Within HSE06 on r2SCAN geometries, substitutional Mg on the Si site at the interstitial-type Frank partial dislocation in Si in Fd-3m (Burgers vector 1/3⟨111⟩, line along ⟨110⟩, fault plane (111), core structure: 5/7 ring, with every atom fourfold, one defect per 15.4 Å of line) (remark: the same calculation in r2SCAN missed its lab check) is found to have a segregation energy to the dislocation with E_F at VBM + 0.19 eV, sign chosen so that positive means attraction of 2.80 eV and a segregation energy to the dislocation with E_F at VBM + 0.8 eV, sign chosen so that positive means attraction of 2.50 eV.